DFT results

According to r2SCAN, Mn substituting for Ti at the (131) twin boundary in C54 TiSi2 (one solute atom per 0.73 nm², with a the shortest axis and c the longest) (remark: not checked against measurements) has a ΔE_seg for the lowest-energy segregation site, bulk TiSi2 substitutional reference (negative = attractive) of -0.30 eV.

According to r2SCAN, the C54 TiSi2(001)/bcc Ta(110) coincidence interface with Ru at a substitutional Si site (substituting for Si 1.3 Å from the interface plane, one solute atom per 1.18 nm², matched at 6:15 surface cells, rotated by 10.7°, Ta strained by 1.6% and 0.2%, with a the shortest axis and c the longest) (remark: not checked against measurements; an idealized interface, with no sites tried inside the Ta) has a segregation energy E_seg (zero: solute substituting in bulk TiSi2, negative: bound) of -1.75 eV.